Calculated properties

SrCaBrCl3 [R3m, No. 160] | DFT-PBE (remark: doubtful: the cell and its end members may not have kept one structure) | mixing energy relative to SrCaCl4 and SrCaBr4 in the R-3m structure: 12.77 meV per atom